Simulation summary

With r2SCAN+rVV10, we obtain for orthorhombic RbKPdSb<sub>2</sub> (No. 63) a computed band gap of 0.90 eV. With HSE, we obtain for rhombohedral NiGeTeO<sub>6</sub> (No. 146) a computed band gap of 2.28 eV. With HSE, we obtain for rhombohedral YbPtF<sub>6</sub> (No. 148) a computed band gap of 2.62 eV. With HSE, we obtain for CuBeInS3 (P21) a computed band gap of 2.16 eV. Calculations on tetragonal Mn<sub>3</sub>NiSb<sub>2</sub> (No. 129) with r²SCAN yield a computed band gap of 0.00 eV. With r2SCAN+D4, we obtain for rhombohedral Li<sub>4</sub>BiSe<sub>2</sub>Br<sub>3</sub> (No. 166) a computed band gap of 2.01 eV. With HSE, we obtain for tetragonal KCu<sub>3</sub>O<sub>4</sub> (No. 123) a computed band gap of 2.29 eV. With HSE, we obtain for tetragonal LaMg<sub>2</sub>H<sub>7</sub> (No. 92) a computed band gap of 3.44 eV.